Simulation summary

We ran LDA + Kubo-Greenwood on PBEsol geometries on randomly placed Pd atoms on Ti sites in TiSi2 (Fddd) (11.9 per 100 lattice sites, or 36% of the Ti sites, atoms at rest, averaged over directions) and found that its residual electrical resistivity is 204 μΩ-cm and its residual resistivity per unit defect concentration is 17 μΩ cm per % of sites.

When gaseous LaHEt2 (name: diethylhydridolanthanum) is calculated with binary-encounter-Bethe (BEB) theory on G0W0 levels//ωB97X-D3(BJ) (remark: not checked against measurements), the total electron ionization cross section at 8 eV is 0.0275 Å², the total electron ionization cross section at 10 eV is 1.54 Å², the total electron ionization cross section at 12 eV is 3.04 Å², the total electron ionization cross section at 15 eV is 5.60 Å², the total electron ionization cross section at 20 eV is 9.99 Å² and the total electron ionization cross section at 30 eV is 15.7 Å².

We ran RPBE//rev-vdW-DF2 on CHCNH* → CHCN* + H* on Al/Cu-terminated η2-CuAl(001) (axes b < c < a) and found that its barrier height from the adsorbed reactant to the transition state is 0.87 eV.

We ran HSE06 on the Si-Si pair (Si_Hf–Si_Hf) in ZrHfO4 (Pc) (polar orthorhombic phase, Hf and Zr in alternate (001) planes, charge +1, spin 1/2, about C1 symmetry, nucleus: O with 1 Si at 1.75 Å and 2 Zr at 2.18 to 2.32 Å, 2.21 Å from the atom with the most spin) (remark: a lower, rearranged state exists) and found that its smallest-magnitude principal value of the ¹⁷O hyperfine tensor is -5.65 MHz, its intermediate-magnitude principal value of the ¹⁷O hyperfine tensor is -6.07 MHz, its largest-magnitude principal value of the ¹⁷O hyperfine tensor is -128 MHz and its core-polarization contribution to the ¹⁷O isotropic hyperfine coupling constant is 34.5 MHz.

We ran transition-state theory on r²SCAN+rVV10 with PBEsol's prefactor on a single Ti atom adsorbed on Ir(110) (remark: this method missed its lab check on barriers; the program warned about an electronic state; the slab's magnetism may be an artefact) and found that its single-path hopping rate in the second most favorable direction at 25 °C is 4.6e-13 s⁻¹, its single-path hopping rate in the second most favorable direction at 100 °C is 4.2e-08 s⁻¹, its single-path hopping rate in the second most favorable direction at 250 °C is 0.019 s⁻¹ and its single-path hopping rate in the second most favorable direction at 400 °C is 25 s⁻¹.

We ran r²SCAN molecular dynamics on the recoil ejection of Al(OH) from the surface of reconstructed OH-terminated amorphous Al2O3 (center-of-mass impulse on Al(OH) along the outward normal, with its Al atom 1.63 Å below the highest atom and 3 Al-O bonds to the substrate, cell area 1.11 nm², T = 0 K) (remark: not checked against measurements; a learned potential made the glass; the threshold for a recoil of one of its atoms alone could be quite different) and found that its threshold recoil energy for ejection of Al as Al(OH)2 is 16.7 eV.

When RhCl(CO)2(ads) → Rh(CO)2(ads) + Cl(ads) on Si-terminated RhSi(011), MnP structure with axes b < a < c, at an Rh precoverage of 20.2 nm⁻² (1.58 nm² of surface per periodic cell) is calculated with r²SCAN+rVV10//rev-vdW-DF2 (remark: the same calculation in rev-vdW-DF2 missed its lab check on clean surfaces' barriers; the surface itself rearranges), the transition-state energy relative to the gas-phase reactant is -5.36 eV.

When the aqueous cleavage of the Si-Si bond of Si(SiH3)F2-SiH3 (a cluster model of silicon) by OH⁻ (2 further explicit waters, etchant at 1 mol/L, associative path) is calculated with ωB97M-V/C-PCM//B3LYP-D4 (remark: this method missed its lab check; the change with temperature is unreliable), the common logarithm of the transition-state theory (TST) rate per bond per second in 1 molar etchant at 80 °C is 5.6.

When the gas-phase dissociation Sb(tBu)Cl2⁻ → Sb(tBu)Cl + Cl⁻ is calculated with ωB97M-V//ωB97X-D3(BJ) (remark: not checked against measurements), the dissociation energy (T = 0 K) is 1.36 eV.

When the gas-phase dissociative ionization e⁻ + SiCl3(hfac) → SiCl2(hfac) + Cl⁺ + 2 e⁻ (hfac: hexafluoroacetylacetonato) is calculated with B2GP-PLYP-D3(BJ)//ωB97X-D3(BJ) (remark: not checked against measurements), the thermochemical threshold at 0 K is 15.36 eV.

We ran ωB97M-V//ωB97X-D3(BJ) on gaseous Co(SiHCl2)(acac) (acac: acetylacetonate) and found that its doublet–quartet energy difference E(doublet) − E(quartet) is 29.7 kJ/mol.

We ran RPBE//rev-vdW-DF2 on Ni(CH2CHCH2)2* → Ni(CH2CHCH2)* + CH2CHCH2* on the (110) face of NiAl, Al/Ni-terminated, with 5.3 C2H5 nm⁻² preadsorbed (0.94 nm² of surface per periodic cell) (remark: the layer has a lower arrangement that the search missed; the layer rearranges into a higher form than its reference, and a lower one may exist; the reactant is unbound in this method, so this means little) and found that its barrier height from the adsorbed reactant to the transition state is 3.27 eV.

When the aqueous-phase reaction Ge(SiH3)2(OH)-GeH3 + HF2⁻ (Ge–Ge cleavage, SiGe cluster model) (with 3 extra water molecules treated explicitly, 1 mol L⁻¹ etchant, direct pathway involving no adduct) is calculated with r²SCAN-D4/SMD//B3LYP-D4 (remark: this method missed its lab check; ωB97M-V's barriers for Ge and SiGe are far above those from measured etch rates), the common logarithm of the transition-state theory (TST) rate per bond per second in 1 molar etchant at 25 °C is -8.6.

We ran rev-vdW-DF2 on an ordered monolayer of the thiol C12H23F3S (R-SH → RS* + ½ H2, R = 12,12,12-trifluorododecyl) on bare Ta(110) (4.35 molecules per nm², 1 per cell) (remark: this kind of calculation missed its lab check) and found that its height of the monolayer's topmost atom above that of the uncoated surface, excluding hydrogen atoms is 15.7 Å.

When Si-Si bond cleavage in Si(OH)3-SiF3 (a cluster model of silicon) by HF2⁻ in aqueous solution (3 additional explicit water molecules, 1 M etchant, associative mechanism) is calculated with ωB97M-V/SMD//B3LYP-D4 (remark: this method missed its lab check), the ΔE‡_elec(gas) contribution to ΔG‡ (25 °C) is -137.9 kJ/mol, the solvation contribution to the Gibbs free energy of activation (implicit solvent, 25 °C) is 100.2 kJ/mol, the ΔZPVE term in ΔG‡ (25 °C) is 9.0 kJ/mol, the thermal correction to ΔH‡ at 25 °C (ZPE not included) is -0.4 kJ/mol and the −TΔS‡ at 25 °C is 54.5 kJ/mol.

We ran RPBE on Ni on the Al sublattice at the Σ9 (221)[1-10] symmetric tilt GB of CsCl-ordered RuAl (one solute per 0.80 nm² of boundary area) (remark: not checked against measurements) and found that its segregation energy at the most stable site, relative to a substitutional site in bulk RuAl (negative = favorable segregation) is -0.22 eV.